First-principles data

r2SCAN+rVV10 gives Pt3Ge2(001) [Pnma] grown on SrCuAs(0001) [P63/mmc] (remark: this method failed a lab check: work of separation) a separation work of 1.42 J/m^2. r2SCAN+rVV10 gives TlBr(110) [Pm-3m] grown on ZnSe(110) [F-43m] a separation work of 0.502 J/m^2, a shortest film–substrate distance of 2.62 angstrom and an interface dipole potential of -1.17 eV. r2SCAN+rVV10 predicts that Pd(110) [Fm-3m] grown on InPO4(112) [Cmcm] (remark: this method failed a lab check: work of separation) has a separation work of 1.30 J/m^2. r2SCAN meta-GGA gives an AlCo gate on a-HfO2 (remark: a learned potential made the glass; this method failed a lab check: effective work function on HfO₂) an eWF of 3.75 eV. r2SCAN+rVV10 gives Ge(100) [Fd-3m] grown on Si(100) [Fd-3m], coincidence cell 2 a shortest film–substrate distance of 2.38 angstrom and an interface dipole potential of -0.189 eV. r2SCAN+rVV10 predicts that P63/mmc MoS2(0001) on R-3c IrF3(01-12) has a separation work of 0.321 J/m^2, a shortest film–substrate distance of 2.76 angstrom and an interface dipole potential of -1.25 eV. r2SCAN+rVV10 gives ZrSe3(001) [P21/m] grown on RuTe2(110) [Pa-3] a separation work of 0.344 J/m^2, a shortest film–substrate distance of 2.97 angstrom and an interface dipole potential of 0.556 eV. r2SCAN+rVV10 predicts that TiN(001) on In2O3(01−12) (corundum structure) has an interfacial distance of 1.93 angstrom.